| Crystal | System | Functional | Remark | Change in arsenic 3d binding energy from its perfect-crystal value [eV] |
|---|---|---|---|---|
| gallium arsenide | substitutional Y impurity at the Ga site, charge 0, atom: As with 3 Ga at 2.43 Å and 1 Y at 2.72 Å, 2.7 Å from the defect | HSE06 ΔSCF on r2SCAN geometries | such values missed their lab check; one k-point can split like atoms by about 0.3 eV | -0.41 |